Q: What does rev-vdW-DF2 give for the reaction CN* → C* + N* on Si-terminated TiSi(210) (axes b < c < a) (remark: not checked against measurements; the surface itself rearranges)?
A: The reaction energy E_rxn, non-interacting separate adsorbates is -0.12 eV.

Q: What does r2SCAN ΔSCF on r2SCAN+rVV10 geometries give for a surface Al atom (bonded to 6 Ru and 3 Al, and to O of the adsorbate; 0.1 Å above the adsorbate-free surface's top heavy atom) beside intact adsorbed HCHO on clean RuAl(110) surface (adsorbed at a surface density of 1.00 × 10¹⁴ per cm²) (remark: its lab check passed, but had no case like this; its calibration, in a metal, may not carry over)?
A: The aluminum 2p3/2 electron binding energy below the Fermi level after calibration against a single experimental peak is 72.27 eV.

Task: estimate the rev-vdW-DF2 result for Rh(CH3C(O)CHC(CH2)O) adsorbed on Si-terminated MnP-type RhSi(011) (axes b < a < c).
Answer: longest intra-adsorbate C-O bond length 1.35 Å

Task: estimate the rev-vdW-DF2 result for the surface step (CH₃)₂NNH₂* + O* → CH₃N(CH₂)NH₂* + OH* on the (110) face of tungsten.
Answer: transition-state C–H bond length for the bond being broken 1.44 Å, TS H···O distance (bond formation) 1.25 Å, magnitude of the imaginary frequency at the transition state in the rigid-slab approximation 1279 cm⁻¹, Bader charge on the adsorbate in the transition state (net) -1.07 e and ZPE correction to the forward barrier -0.14 eV